[DFT-LDA] ZrSi2O6 (P-31m, no. 162): hole mass (harmonic mean over directions) = 1.720 m_e, shear modulus (Hill average) = 149.2 GPa, Young's modulus (Hill average) = 378.3 GPa, elastic constant C11 = 507.1 GPa, elastic constant C12 = 181.7 GPa
[r2SCAN meta-GGA] beta1-Cu3Al (Fm-3m, no. 225): elastic constant C44 = 118.1 GPa, Poisson's ratio (Hill average) = 0.367
[DFT-LDA] RhAl3S6 (R-3, no. 148), -0.8% uniaxial strain along [0001]: calculated band gap = 0.89 eV
[r2SCAN meta-GGA] K3RbAu2P2 (Pm): volume = 28.9 Å³/atom
[r2SCAN+rVV10] MnNiPdSe6 (P312, no. 149) (remark: not the ground state): lowest optical phonon at the zone centre (negative if imaginary) = 91.90 cm⁻¹
[DFT-LDA] Tl2Ga2S3Te (P3m1, no. 156), at 0.5 GPa (remark: without LO-TO splitting): highest zone-center phonon = 279 cm-1
[DFT (PBEsol)] 4H-silicon carbide, -1.5% biaxial strain in the (11-20) plane: calculated band gap = 1.94 eV [experiment: unstrained SiC (4H, P63mc): band gap = 3.27 eV (indirect)]
[MACE-MPA-0+D3(BJ) (machine-learned potential)] barium azide (BaN6) (Fddd, no. 70): formation energy = -0.33 eV/atom [experiment: BaN6 (monoclinic, P21/m): formation enthalpy = -22.3 kJ/mol (298 K)]
[r2SCAN+SOC] Ge5SSe3Te (R3m, no. 160), +0.5% biaxial strain in the (0001) plane: calculated smallest direct gap = 0.716 eV
[HSE06 hybrid DFT] HfTiCu (I4mm, no. 107), +3% uniaxial strain along [100]: density of states within about 0.2 eV of the Fermi level = 0.369 states/eV per atom, mean Fermi velocity = 4.251 10⁵ m/s, energy relative to the unstrained cell = 6.707 meV/atom, uniaxial stress, positive in tension = 4.297 GPa
[PET-MAD-S 1.6 (machine-learned potential)] MoTi3C4 (I4/mmm, no. 139) (remark: without LO-TO splitting): highest zone-center phonon = 614 cm-1
[r2SCAN+D3(BJ)-ATM] CaSnO3 (Cmcm), -2% uniaxial strain along [100]: lowest optical phonon at the zone centre (negative if imaginary) = 92.27 cm⁻¹, mean electronic relative permittivity = 3.878, long-wavelength refractive index (mean over directions) = 1.969
[r2SCAN meta-GGA] CaMg6Sc (P-6m2): density = 1.946 g/cm³, mean distance to the nearest neighbour = 3.196 Å, lattice constant a = 6.632 Å, lattice constant c = 5.171 Å, mean distance from the Sc site to its 12 nearest neighbours = 3.266 Å
[DFT-LDA] CuGaSe2 (P-4m2): formation energy = -0.38 eV/atom [experiment: CuGaSe2 (I-42d): formation enthalpy = -0.8203 eV/atom]
[r2SCAN meta-GGA] Be4TeO3 (Amm2, no. 38): mean distance from Te to its 4 nearest neighbours = 2.342 Å
[LDA+SOC] Hf2Cu (P4/mmm, no. 123) (remark: doubtful: it includes the strain energy of another functional's geometry): formation energy = -0.08 eV/atom